Computed values

* CdHgZn2Se4 (space group Pm): Stillinger-Weber (force field) shear modulus (VRH average) 26.58 GPa, Young's modulus (Voigt–Reuss–Hill average) 69.44 GPa, highest zone-center phonon frequency of the computed cell 322.3 1/cm, formation energy referenced to the Pmn21 phases of HgZnSe2 and CdZnSe2 0.125 meV atom⁻¹, Poisson's ratio (Hill) 0.306, speed of sound (longitudinal, polycrystalline) 3.902 km s⁻¹
* MoNi3 (space group P63/mmc): r²SCAN average DOS within approximately ±0.2 eV of the Fermi level 0.966 states/eV per atom
* UGa3 intermetallic (space group Pm-3m), neutral uranium vacancy defect, U-rich environment, 32 atoms per supercell: GGA-PBEsol E_form 2.3 eV
* TiAuIn2 intermetallic (space group P4/mmm): SevenNet-0 (machine-learned potential) cell volume per atom 20 Å3/atom